Relaxed structures from a DFT study of an ordered monolayer of the carboxylic acid C13H26O2 (R-COOH → RCOO* + ½ H2, R = dodecyl) on bare θ-TaN(0001), ending in Ta

They can include metastable forms, forms that only their symmetry keeps from distorting, and reference structures, such as a clean host or a free molecule. Many lattices were held, and may come from another functional. Learned potentials proposed many of the starting structures, and made any amorphous part.

A slab (26 C, 50 H, 15 N, 4 O and 20 Ta atoms), relaxed in rev-vdW-DF2 with the first 15 atoms held:
115
Lattice="-7.6124 1.465 0 -2.5375 -4.395 0 0 0 48" pbc="T T F"
Ta -5.075 -2.93 1
Ta -7.612 -1.465 1
Ta -2.538 -1.465 1
Ta -5.075 0 1
Ta 0 0 1
N -6.767 -2.93 2.44
N -1.692 -2.93 2.44
N -4.229 -1.465 2.44
N -6.767 0 2.44
N -1.692 0 2.44
Ta -5.075 -2.93 3.88
Ta -7.612 -1.465 3.88
Ta -2.538 -1.465 3.88
Ta -5.075 0 3.88
Ta 0 0 3.88
N -6.768 -2.929 5.33
N -1.691 -2.929 5.329
N -4.228 -1.466 5.326
N -6.768 0 5.327
N -1.692 0 5.327
Ta -2.537 -4.394 6.783
Ta -5.073 -2.93 6.78
Ta -7.616 -1.463 6.783
Ta -2.536 -1.463 6.783
Ta -5.076 -0.003 6.776
N -6.769 -2.935 8.231
N -1.702 -2.924 8.213
N -4.226 -1.472 8.202
N -6.769 -0.002 8.199
N -1.689 0.001 8.199
Ta -5.083 -0.002 9.649
Ta -2.54 -4.388 9.718
Ta -5.077 -2.949 9.723
Ta -2.546 -1.473 9.726
Ta -7.599 -1.448 9.743
C -6.782 -2.931 11.466
O -5.387 -2.937 11.688
O -7.373 -1.68 11.717
H -4.782 -0.679 11.706
O -2.609 -4.041 11.762
O -2.475 -1.808 11.764
C -4.957 0.328 12.202
H -6.037 0.517 12.223
C -2.473 -2.928 12.393
H -3.371 -0.041 13.631
C -4.459 0.138 13.646
C -2.217 -2.936 13.866
H -4.933 -1.957 13.894
H -8.724 -1.484 13.968
H -7.565 0.8 14.145
H -7.156 -3.299 14.176
H -6.28 -0.884 14.226
H -2.548 -1.974 14.286
C -5.188 -0.994 14.373
H -3.925 -4.097 14.489
C -2.827 -4.119 14.611
C -4.88 -1.045 15.87
H -3.784 -1.1 16.025
C -2.467 -4.103 16.095
H -5.205 -3.169 16.145
H -8.978 -2.659 16.207
H -5.195 -0.096 16.346
H -6.64 -2.183 16.414
H -7.799 -0.362 16.441
H -2.794 -3.148 16.547
C -5.547 -2.216 16.592
H -1.642 -0.867 16.718
C -0.544 -0.871 16.869
C -5.284 -2.234 18.097
H -4.191 -2.25 18.278
H -3.02 0.033 18.389
C -7.858 0.63 18.366
H -5.643 -1.288 18.544
H -6.761 0.634 18.525
H -7.022 -3.41 18.627
H -8.103 -1.491 18.713
H -3.148 -4.276 18.791
C -5.931 -3.414 18.82
H -1.962 -2.012 18.949
C -8.48 -0.537 19.129
C -5.688 -3.409 20.329
H -4.598 -3.408 20.525
H -3.407 -1.141 20.625
C -8.219 -0.496 20.633
H -6.068 -2.464 20.759
H -7.127 -0.483 20.816
H -4.883 -0.202 20.84
H -8.469 -2.618 20.982
H -0.987 -1.007 21.046
C -3.795 -0.196 21.05
H -2.329 -3.138 21.206
C -8.849 -1.662 21.392
C -3.577 -0.195 22.563
H -3.851 -2.322 22.807
H -2.49 -0.193 22.78
C -8.59 -1.612 22.897
H -3.969 0.746 22.995
H -7.497 -1.628 23.078
H -5.316 -1.377 23.052
H -1.328 -2.107 23.297
C -4.229 -1.388 23.26
H -6.396 0.675 23.251
H -2.734 -4.167 23.536
C -9.248 -2.748 23.676
C -3.994 -1.415 24.768
H -2.917 -1.446 24.998
C -8.931 -2.721 25.172
H -4.461 -2.297 25.238
H -7.837 -2.818 25.312
H -4.408 -0.517 25.254
H -9.199 -1.734 25.585
H -6.867 -0.421 25.568
H -0.599 -0.764 25.869
C -7.119 0.581 25.953
H -6.862 0.604 27.023

A slab (26 C, 50 H, 15 N, 4 O and 20 Ta atoms), relaxed in rev-vdW-DF2 with the first 15 atoms held:
115
Lattice="-7.6124 1.465 0 -2.5375 -4.395 0 0 0 48" pbc="T T F"
Ta -5.075 -2.93 1
Ta -7.612 -1.465 1
Ta -2.538 -1.465 1
Ta -5.075 0 1
Ta 0 0 1
N -6.767 -2.93 2.44
N -1.692 -2.93 2.44
N -4.229 -1.465 2.44
N -6.767 0 2.44
N -1.692 0 2.44
Ta -5.075 -2.93 3.88
Ta -7.612 -1.465 3.88
Ta -2.538 -1.465 3.88
Ta -5.075 0 3.88
Ta 0 0 3.88
N -6.766 -2.932 5.327
N -1.694 -2.929 5.326
N -4.229 -1.464 5.33
N -6.766 -0.001 5.33
N -1.692 0 5.328
Ta -2.539 -4.394 6.779
Ta -5.075 -2.93 6.783
Ta -7.615 -1.467 6.776
Ta -2.537 -1.463 6.783
Ta -5.072 -0.002 6.783
N -6.767 -2.933 8.2
N -1.7 -2.932 8.203
N -4.22 -1.47 8.213
N -6.771 -0.004 8.229
N -1.693 0.003 8.2
Ta -7.611 -1.471 9.647
Ta -5.068 -2.929 9.721
Ta -2.541 -1.477 9.724
Ta -5.065 0.023 9.744
Ta -0.015 -0.015 9.722
C -6.761 -0.009 11.465
H -8.347 -1.547 11.71
O -5.378 0.101 11.714
O -7.458 1.197 11.69
O -4.732 -2.813 11.763
O -2.863 -1.582 11.765
H -6.681 -2.035 12.223
C -7.386 -1.195 12.203
C -3.835 -2.141 12.394
H -0.877 -1.468 13.635
C -7.793 -0.858 13.647
H -9.37 -2.314 13.899
C -3.968 -1.925 13.868
H -4.539 -0.979 13.973
H -5.66 -3.238 14.153
H -7.767 -2.945 14.226
H -6.88 -0.519 14.174
H -2.969 -1.724 14.285
C -8.408 -2.055 14.375
H -4.1 -3.986 14.495
C -4.676 -3.05 14.616
C -8.6 -1.814 15.872
H -1.587 -2.36 16.029
C -4.84 -2.728 16.1
H -7.733 1.231 16.148
H -5.412 -1.785 16.21
H -7.621 -1.608 16.345
H -6.158 0.488 16.417
H -3.848 -2.529 16.548
H -4.003 0.381 16.454
C -9.275 -2.98 16.594
H -2.441 -0.393 16.73
C -2.996 0.555 16.879
C -9.422 -2.76 18.1
H -2.377 -3.291 18.28
C -5.65 -3.559 18.375
H -0.967 -1.146 18.394
H -8.424 -2.591 18.546
H -6.204 -2.612 18.53
H -7.016 -0.458 18.635
H -4.812 -0.453 18.731
H -4.641 -3.386 18.796
C -7.574 0.48 18.825
H -3.25 -1.236 18.97
C -3.799 -0.289 19.144
C -7.693 0.699 20.333
H -3.174 -4.221 20.522
H -1.776 -2.074 20.637
C -3.897 -0.034 20.647
H -6.983 -3.483 20.824
H -6.686 0.859 20.762
H -7.826 -1.39 20.873
H -5.591 -1.337 20.994
C -8.381 -0.45 21.065
H -2.884 0.13 21.06
H -4.025 -2.11 21.239
C -4.58 -1.167 21.411
C -8.499 -0.234 22.574
H -2.584 -3.005 22.839
H -1.436 -0.756 22.767
C -4.684 -0.906 22.912
H -7.492 -0.087 23.008
H -8.642 -2.318 23.121
H -5.257 0.027 23.079
H -6.327 -2.272 23.255
C -9.203 -1.381 23.296
H -3.676 -0.708 23.322
H -4.736 -2.966 23.572
C -5.337 -2.043 23.694
C -1.745 -2.612 24.797
H -2.305 -1.684 24.995
C -5.499 -1.742 25.183
H -2.285 -3.439 25.286
H -8.377 -1.05 25.289
H -6.138 -0.847 25.304
H -7.07 -3.207 25.571
H -4.518 -1.467 25.609
H -5.426 -3.794 25.903
C -6.085 -2.912 25.968
H -6.211 -2.667 27.034

A slab (26 C, 50 H, 15 N, 4 O and 20 Ta atoms), relaxed in rev-vdW-DF2 with the first 15 atoms held:
115
Lattice="-7.6124 1.465 0 -2.5375 -4.395 0 0 0 48" pbc="T T F"
Ta -5.075 -2.93 1
Ta -7.612 -1.465 1
Ta -2.538 -1.465 1
Ta -5.075 0 1
Ta 0 0 1
N -6.767 -2.93 2.44
N -1.692 -2.93 2.44
N -4.229 -1.465 2.44
N -6.767 0 2.44
N -1.692 0 2.44
Ta -5.075 -2.93 3.88
Ta -7.612 -1.465 3.88
Ta -2.538 -1.465 3.88
Ta -5.075 0 3.88
Ta 0 0 3.88
N -6.766 -2.929 5.326
N -1.691 -2.93 5.327
N -4.228 -1.466 5.327
N -6.767 0 5.326
N -1.692 -0.001 5.327
Ta -2.538 -4.393 6.782
Ta -5.075 -2.931 6.784
Ta -7.613 -1.468 6.781
Ta -2.534 -1.466 6.786
Ta -5.072 0.001 6.778
N -6.759 -2.927 8.201
N -1.695 -2.931 8.222
N -4.235 -1.461 8.208
N -6.759 -0.001 8.192
N -1.693 0.001 8.209
Ta -2.542 -1.464 9.71
Ta -7.58 -1.446 9.736
Ta -5.101 -0.031 9.673
Ta -0.005 -0.005 9.7
Ta -5.089 -2.935 9.75
C -5.953 -1.515 11.525
O -2.578 -4.091 11.749
O -5.357 -2.772 11.727
O -2.507 -1.851 11.743
O -7.343 -1.542 11.716
H -5.396 0.62 11.777
H -4.16 -0.588 12.286
C -5.239 -0.388 12.268
C -2.607 -2.969 12.372
C -5.742 -0.206 13.714
H -6.827 -0.011 13.688
C -2.871 -2.962 13.841
H -3.976 -2.928 13.935
H -7.744 -2.523 13.972
H -2.523 -0.847 14.09
H -5.605 -1.173 14.236
H -2.558 -3.93 14.261
H -3.917 0.753 14.388
H -1.148 -1.86 14.528
C -5.011 0.907 14.472
C -2.249 -1.791 14.591
C -2.69 -1.768 16.05
C -5.402 0.984 15.952
H -6.502 1.089 16.037
H -3.795 -1.693 16.095
H -7.533 -1.3 16.23
H -2.337 0.339 16.376
H -2.435 -2.731 16.531
H -5.159 0.027 16.451
H -6.171 -2.35 16.623
C -7.272 -2.261 16.713
H -0.966 -0.696 16.784
C -2.07 -0.627 16.846
C -7.655 -2.207 18.195
H -8.757 -2.129 18.283
C -2.492 -0.622 18.312
H -3.596 -0.558 18.375
H -7.282 -0.092 18.488
H -7.386 -3.164 18.68
H -4.679 -2.911 18.65
H -2.222 -1.59 18.775
H -5.907 -1.125 18.882
H -3.304 -3.944 19.044
C -7.01 -1.052 18.965
C -4.407 -3.879 19.113
C -7.402 -1.014 20.444
H -8.504 -0.941 20.527
C -4.823 -3.879 20.582
H -3.389 0.578 20.649
H -7.025 1.097 20.738
H -7.131 -1.974 20.922
H -4.462 -1.775 20.921
H -2.013 -0.454 21.041
H -5.658 0.06 21.145
C -6.761 0.137 21.22
H -3.096 -2.814 21.327
C -4.2 -2.743 21.388
C -7.16 0.186 22.697
H -8.262 0.274 22.775
C -4.628 -2.736 22.853
H -5.731 -2.642 22.907
H -9.284 -2.105 22.956
H -6.902 -0.773 23.184
H -4.194 -0.645 23.189
H -4.391 -3.714 23.311
H -7.944 -3.159 23.398
C -9.044 -3.058 23.461
H -2.884 -1.735 23.65
C -3.985 -1.619 23.672
C -9.469 -2.982 24.927
H -0.412 0.063 25.014
C -4.456 -1.574 25.126
H -5.555 -1.451 25.147
H -9 -2.129 25.443
H -6.653 0.497 25.473
H -3.984 0.528 25.473
H -4.253 -2.546 25.608
C -3.792 -0.457 25.928
H -2.698 -0.598 25.963
H -4.157 -0.424 26.966

A slab (26 C, 50 H, 15 N, 4 O and 20 Ta atoms), relaxed in rev-vdW-DF2 with the first 15 atoms held:
115
Lattice="-7.6124 1.465 0 -2.5375 -4.395 0 0 0 48" pbc="T T F"
Ta -5.075 -2.93 1
Ta -7.612 -1.465 1
Ta -2.538 -1.465 1
Ta -5.075 0 1
Ta 0 0 1
N -6.767 -2.93 2.44
N -1.692 -2.93 2.44
N -4.229 -1.465 2.44
N -6.767 0 2.44
N -1.692 0 2.44
Ta -5.075 -2.93 3.88
Ta -7.612 -1.465 3.88
Ta -2.538 -1.465 3.88
Ta -5.075 0 3.88
Ta 0 0 3.88
N -6.766 -2.932 5.327
N -1.693 -2.93 5.327
N -4.229 -1.464 5.329
N -6.766 0 5.33
N -1.692 0 5.327
Ta -2.539 -4.393 6.781
Ta -5.075 -2.929 6.781
Ta -7.615 -1.467 6.779
Ta -2.537 -1.463 6.783
Ta -5.073 -0.002 6.782
N -6.764 -2.935 8.198
N -1.695 -2.932 8.208
N -4.223 -1.47 8.211
N -6.77 -0.003 8.232
N -1.696 0.004 8.2
Ta -5.084 -2.934 9.716
Ta -7.607 -1.461 9.651
Ta -2.542 -1.472 9.72
Ta -5.067 0.022 9.743
Ta -0.015 -0.007 9.727
C -6.787 0.053 11.484
O -2.9 -1.638 11.745
O -5.387 0.1 11.697
O -7.402 1.3 11.704
O -4.781 -2.852 11.76
H -7.198 -2.078 11.928
C -7.444 -1.055 12.316
H -8.534 -0.926 12.297
C -3.791 -2.317 12.378
C -3.634 -2.517 13.849
C -6.946 -0.986 13.773
H -5.849 -1.046 13.776
H -1.413 -0.249 13.765
H -2.553 -2.51 14.055
H -5.38 -3.732 14.243
H -7.196 0.02 14.162
H -7.284 -3.06 14.312
C -4.287 -3.792 14.379
H -4.036 -1.626 14.369
C -7.531 -2.053 14.696
H -8.635 -2.003 14.679
H -2.849 -4.156 15.947
C -3.941 -4.003 15.851
H -1.841 -1.724 16.045
C -7.044 -1.889 16.14
H -5.942 -1.984 16.173
H -4.16 -3.077 16.416
H -3.219 -0.663 16.358
H -7.263 -0.858 16.481
C -2.13 -0.77 16.521
H -4.902 0.477 16.798
H -8.777 -2.801 17.042
C -7.676 -2.883 17.114
C -1.855 -0.839 18.02
H -0.771 -0.997 18.189
H -2.354 -2.919 18.37
H -3.72 -1.809 18.516
H -2.087 0.142 18.475
C -7.274 -2.689 18.578
H -6.176 -2.781 18.684
C -2.643 -1.922 18.75
H -7.524 -1.658 18.893
H -5.151 -0.323 19.207
H -6.527 0.772 19.332
C -5.435 0.706 19.501
C -2.447 -1.865 20.261
H -1.37 -1.975 20.495
H -2.73 -0.859 20.625
H -2.928 -3.928 20.715
H -4.312 -2.831 20.769
C -3.239 -2.916 21.033
C -5.164 0.898 20.994
H -6.614 -3.571 21.191
H -7.994 -2.474 21.295
H -5.6 -1.143 21.563
H -6.994 -0.062 21.616
C -5.913 -0.122 21.853
C -3.074 -2.773 22.544
H -1.999 -2.851 22.8
H -3.38 -1.754 22.846
H -4.937 -3.716 23.099
H -1.02 -0.423 23.07
C -3.863 -3.795 23.358
C -5.728 0.055 23.359
H -4.653 -0.021 23.612
H -6.035 1.077 23.652
H -6.204 -1.986 23.882
H -7.587 -0.893 23.914
C -6.515 -0.968 24.179
C -3.688 -3.61 24.865
H -2.617 -3.722 25.12
H -3.952 -2.571 25.132
H -1.743 -1.231 25.454
H -3.062 -0.039 25.499
C -6.35 -0.798 25.688
C -1.987 -0.184 25.696
H -5.297 -0.913 25.991
H -6.679 0.202 26.014
H -6.94 -1.542 26.247
H -1.823 -0.041 26.775

A slab (15 N and 20 Ta atoms), relaxed in rev-vdW-DF2 with the first 15 atoms held:
35
Lattice="-7.6124 1.465 0 -2.5375 -4.395 0 0 0 48" pbc="T T F"
Ta -5.075 -2.93 1
Ta -7.612 -1.465 1
Ta -2.538 -1.465 1
Ta -5.075 0 1
Ta 0 0 1
N -6.767 -2.93 2.44
N -1.692 -2.93 2.44
N -4.229 -1.465 2.44
N -6.767 0 2.44
N -1.692 0 2.44
Ta -5.075 -2.93 3.88
Ta -7.612 -1.465 3.88
Ta -2.538 -1.465 3.88
Ta -5.075 0 3.88
Ta 0 0 3.88
N -6.767 -2.93 5.332
N -1.692 -2.93 5.332
N -4.229 -1.465 5.332
N -6.767 0 5.332
N -1.692 0 5.332
Ta -5.075 -2.93 6.784
Ta -7.612 -1.465 6.785
Ta -2.537 -1.465 6.784
Ta -5.075 0 6.784
Ta 0 0 6.784
N -6.767 -2.93 8.204
N -1.694 -2.931 8.205
N -4.229 -1.466 8.204
N -6.768 0 8.205
N -1.692 -0.001 8.204
Ta -5.075 -2.93 9.671
Ta -7.613 -1.465 9.675
Ta -2.539 -1.467 9.674
Ta -5.075 0 9.672
Ta -0.002 0 9.675

A slab (13 C, 25 H, 9 N, 2 O and 12 Ta atoms), relaxed in rev-vdW-DF2 with the first 9 atoms held:
61
Lattice="2.5375 4.395 0 -5.0749 0 0 0 0 48" pbc="T T F"
Ta 0 0 1
Ta -2.538 1.465 1
Ta 0 2.93 1
N -1.692 0 2.44
N 0.846 1.465 2.44
N -1.692 2.93 2.44
Ta 0 0 3.88
Ta -2.538 1.465 3.88
Ta 0 2.93 3.88
N 0.847 1.466 5.328
N -1.692 2.929 5.33
N 0.844 4.394 5.328
Ta -0.001 0.002 6.777
Ta -2.539 1.462 6.782
Ta 0.003 2.93 6.78
N -4.224 1.466 8.2
N -1.695 2.933 8.235
N 0.845 4.391 8.201
Ta -2.553 1.468 9.75
Ta -0.004 2.943 9.735
Ta -2.534 4.379 9.657
C -1.717 2.901 11.474
H 0.22 0.643 11.705
O -2.326 1.655 11.708
O -0.323 2.866 11.681
C -2.399 4.033 12.239
H 1.61 3.798 12.371
H -3.186 0.051 13.443
C -1.726 4.284 13.603
H 0.34 1.984 13.735
H -1.837 3.353 14.192
C 0.233 1.08 14.359
H -0.856 0.944 14.517
H -3.047 1.327 15.535
C -4.143 1.308 15.7
H 0.712 3.456 15.689
H -4.332 0.453 16.379
C 0.512 2.611 16.378
H -0.585 2.608 16.539
H -2.758 2.84 17.549
H -1.472 0.627 17.656
C 1.22 2.865 17.708
H 1 2.035 18.408
C 0.836 4.194 18.356
H -0.261 4.225 18.506
H -4.978 0.018 19.541
H -1.14 2.211 19.634
C -1.001 0.053 19.69
C -1.383 1.385 20.332
H 1.304 3.622 20.389
H -2.482 1.422 20.465
H 0.396 1.608 21.55
H -0.844 3.798 21.605
C -0.705 1.643 21.678
C -1.1 2.979 22.303
H -0.953 0.823 22.379
H -2.2 3.013 22.414
H 0.658 3.209 23.576
C -0.442 3.23 23.659
H -0.728 4.21 24.074
H -0.733 2.457 24.389

A slab (13 C, 25 H, 9 N, 2 O and 12 Ta atoms), relaxed in rev-vdW-DF2 with the first 9 atoms held:
61
Lattice="2.5375 4.395 0 -5.0749 0 0 0 0 48" pbc="T T F"
Ta 0 0 1
Ta -2.538 1.465 1
Ta 0 2.93 1
N -1.692 0 2.44
N 0.846 1.465 2.44
N -1.692 2.93 2.44
Ta 0 0 3.88
Ta -2.538 1.465 3.88
Ta 0 2.93 3.88
N -1.693 0.001 5.339
N -4.227 1.467 5.334
N -1.692 2.928 5.341
Ta -0.002 0 6.774
Ta -2.536 1.464 6.786
Ta 0.001 2.933 6.786
N 0.851 1.492 8.225
N -1.681 2.939 8.239
N 0.847 4.39 8.216
Ta 0.002 0.051 9.616
Ta -2.591 1.525 9.705
Ta 0.029 2.908 9.717
O -1.777 3.09 11.063
O 1.133 3.976 11.268
C -3.189 2.754 11.503
H -0.009 1.298 12.784
C -3.182 2.319 12.94
H -2.532 1.425 13
C 0.506 1.981 13.488
H -0.111 2.899 13.534
H -2.705 3.109 13.557
H -3.879 0.401 14.787
H -1.339 0.361 14.791
C 0.596 1.329 14.868
C -0.759 0.996 15.489
H -1.35 1.925 15.612
H -3.914 1.989 15.555
H -2.584 3.751 16.705
C -0.638 0.284 16.836
H -0.038 3.715 16.77
H -0.052 0.914 17.534
C 0.555 4.333 17.473
H -2.569 0.867 17.623
H 1.275 2.668 18.652
H -1.249 2.637 18.757
C 0.691 3.598 18.805
C -0.647 3.251 19.455
H 1.29 4.213 19.505
H -1.229 4.181 19.612
H 0.079 1.584 20.626
H -2.437 1.548 20.764
C -0.5 2.515 20.785
C -1.833 2.175 21.449
H 0.108 3.129 21.477
H -2.417 3.105 21.595
H -1.099 0.529 22.643
H -3.635 0.491 22.798
C -1.68 1.459 22.791
C -3.018 1.132 23.45
H -1.075 2.087 23.471
H -3.596 2.05 23.649
H -2.884 0.607 24.409

A slab (13 C, 25 H, 9 N, 2 O and 12 Ta atoms), relaxed in rev-vdW-DF2 with the first 9 atoms held:
61
Lattice="2.5375 4.395 0 -5.0749 0 0 0 0 48" pbc="T T F"
Ta 0 0 1
Ta -2.538 1.465 1
Ta 0 2.93 1
N -1.692 0 2.44
N 0.846 1.465 2.44
N -1.692 2.93 2.44
Ta 0 0 3.88
Ta -2.538 1.465 3.88
Ta 0 2.93 3.88
N -1.694 0 5.328
N 0.846 1.465 5.33
N -1.69 2.929 5.328
Ta -2.534 1.465 6.782
Ta -0.001 2.933 6.782
Ta 2.536 4.393 6.777
N -1.696 0.001 8.2
N 0.844 1.464 8.234
N -1.686 2.931 8.202
Ta -5.067 0.012 9.651
Ta -2.537 1.453 9.745
Ta -0.017 2.921 9.748
C -4.226 1.453 11.473
H 2.014 4.07 11.649
O -2.837 1.576 11.69
O 0.172 2.664 11.706
C -4.796 0.257 12.224
H -1.44 3.944 12.416
H -1.479 0.94 13.291
C -0.459 0.607 13.532
H -3.008 2.861 13.927
H 0.052 1.468 13.997
C 2.051 3.809 14.497
H -0.067 3.599 14.799
H -2.105 3.813 15.109
C 0.829 3.809 15.414
H -1.863 0.422 15.843
H -3.818 1.81 16.137
C 0.939 2.79 16.549
H -1.131 2.189 16.662
H 1.746 3.104 17.237
C -0.355 2.599 17.335
H -0.736 3.585 17.668
H 0.269 0.732 18.233
C -0.196 1.686 18.55
H -2.196 0.866 18.569
C -1.512 1.387 19.264
H 0.515 2.147 19.262
H -2.016 2.341 19.52
H 1.735 4.014 20.289
C -1.339 0.556 20.534
H -0.756 4.026 20.538
C -2.656 0.218 21.226
H -0.682 1.1 21.239
H -3.215 1.153 21.426
H 0.622 2.915 22.338
C 0.059 3.846 22.536
H -1.906 2.903 22.556
H -1.848 0.045 23.222
C -1.265 3.51 23.215
H -4.362 0.032 23.463
H -1.114 2.948 24.15

A slab (9 N and 12 Ta atoms), relaxed in rev-vdW-DF2 with the first 9 atoms held:
21
Lattice="2.5375 4.395 0 -5.0749 0 0 0 0 48" pbc="T T F"
Ta 0 0 1
Ta -2.538 1.465 1
Ta 0 2.93 1
N -1.692 0 2.44
N 0.846 1.465 2.44
N -1.692 2.93 2.44
Ta 0 0 3.88
Ta -2.538 1.465 3.88
Ta 0 2.93 3.88
N -1.692 0 5.331
N 0.846 1.465 5.331
N -1.692 2.93 5.331
Ta 0 0 6.784
Ta -2.538 1.465 6.784
Ta 0 2.93 6.784
N -1.691 0 8.203
N 0.845 1.465 8.204
N -1.691 2.929 8.204
Ta 0 0 9.672
Ta -2.537 1.465 9.672
Ta 0 2.93 9.673

A slab (26 C, 50 H, 21 N, 4 O and 28 Ta atoms), relaxed in rev-vdW-DF2 with the first 21 atoms held:
129
Lattice="-10.1499 2.93 0 -2.5375 -4.395 0 0 0 48" pbc="T T F"
Ta -5.075 -2.93 1
Ta -7.612 -1.465 1
Ta -2.538 -1.465 1
Ta -10.15 0 1
Ta -5.075 0 1
Ta 0 0 1
Ta -7.612 1.465 1
N -6.767 -2.93 2.44
N -1.692 -2.93 2.44
N -9.304 -1.465 2.44
N -4.229 -1.465 2.44
N -6.767 0 2.44
N -1.692 0 2.44
N -9.304 1.465 2.44
Ta -5.075 -2.93 3.88
Ta -7.612 -1.465 3.88
Ta -2.538 -1.465 3.88
Ta -10.15 0 3.88
Ta -5.075 0 3.88
Ta 0 0 3.88
Ta -7.612 1.465 3.88
N -6.768 -2.929 5.339
N -9.302 -1.464 5.337
N -4.231 -1.464 5.332
N -11.84 -0.003 5.336
N -6.766 0.002 5.336
N -1.694 -0.001 5.329
N -9.302 1.461 5.337
Ta -5.079 -2.929 6.777
Ta -7.608 -1.46 6.791
Ta -2.541 -1.471 6.775
Ta -10.146 -0.004 6.787
Ta -5.077 -0.001 6.785
Ta -0.006 -0.007 6.77
Ta -7.604 1.466 6.786
N -6.764 -2.933 8.233
N -1.698 -2.943 8.225
N -9.295 -1.455 8.23
N -4.23 -1.469 8.212
N -6.758 0.008 8.22
N -1.719 -0.002 8.205
N -9.296 1.467 8.229
Ta -2.563 -1.483 9.642
Ta -0.074 -0.01 9.617
Ta -5.074 -2.945 9.682
Ta -10.139 -0.029 9.69
Ta -7.624 1.491 9.659
Ta -7.553 -1.453 9.77
Ta -5.042 -0.009 9.756
O -11.727 -0.26 11.103
O -9.2 1.766 11.108
C -10.911 -1.444 11.449
C -6.809 -2.911 11.502
H -4.532 -2.997 11.688
O -7.552 -1.719 11.723
O -5.069 0.341 11.713
C -5.503 -2.936 12.307
H -6.972 1.023 12.562
H -3.124 -0.65 12.707
H -5.405 -1.962 12.813
C -10.473 -1.451 12.889
H -9.594 -0.786 12.969
H -0.788 -0.158 13.266
C -2.902 0.277 13.27
C -7.558 1.534 13.347
H -11.278 -1.028 13.519
H -8.479 0.939 13.476
C -1.576 0.102 14.001
H -3.723 0.394 14.002
H -5.82 -0.398 14.257
H -3.804 -3.346 14.482
H -8.343 -2.313 14.474
H -2.096 -1.911 14.561
C -6.74 1.512 14.635
H -9.788 1.258 15.034
C -1.695 -1.002 15.052
H -7.339 -0.501 15.145
C -6.403 0.084 15.065
H -7.291 2.029 15.447
H -2.455 -0.702 15.8
C -10.552 1.561 15.774
H -4.626 -1.875 15.968
H -11.196 -0.438 16.256
H -4.715 0.592 16.324
H -10.146 2.45 16.293
C -5.641 -0.012 16.385
H -6.204 -2.063 16.738
H -8.73 -0.324 16.739
C -5.282 -1.451 16.753
C -10.756 0.432 16.782
H -6.245 0.438 17.196
H -1.355 -2.185 17.535
C -9.479 -0.01 17.491
H -3.441 -3.37 17.685
H -10.149 -2.011 17.944
H -9.038 0.851 18.026
C -4.607 -1.601 18.116
H -3.712 -0.953 18.159
H -2.537 0.693 18.264
C -4.2 -3.042 18.421
H -7.698 -1.94 18.448
C -9.709 -1.15 18.481
H -5.291 -1.233 18.905
C -8.437 -1.597 19.197
H -10.462 -0.836 19.229
H -9.939 2.412 19.46
H -7.981 -0.726 19.702
H -6.566 0.809 19.719
C -3.667 -3.257 19.838
H -1.461 -0.997 19.763
H -2.825 -2.564 20.03
C -0.669 -0.297 20.093
H -4.094 0.974 20.184
C -6.126 1.69 20.224
H -4.451 -2.987 20.569
C -4.842 1.275 20.941
H -9.411 -2.37 20.97
H -8.973 0.811 21.2
H -5.378 -0.777 21.433
H -10.616 0.174 21.435
H -6.96 -2.239 21.459
C -10.479 2.348 21.556
C -9.906 0.948 21.772
H -12.295 -1.291 21.919
C -5.036 0.138 21.941
H -1.24 -0.451 22.17
H -4.098 -0.106 22.465
H -5.79 0.399 22.703
H -9.68 0.756 22.832
